PBE predicts that Nb₄TiSi₃ [I4/mcm] has a cell volume per atom of 15.9 Å3/atom.